Crystal & Functional & Remark & Energy change on exchange with a surface atom [eV] \\
\hline
Ru on Cu(100)-supported pseudomorphic bilayer Co (one adatom) & DFT-PBEsol & the added element's arrangement is assumed & -0.266 \\